DFT results

Formula; System; Functional; off-centre displacement of the C atom at charge -1 [Å]
ZnSe; carbon substituting for zinc (CZn); DFT-r2SCAN; 2.80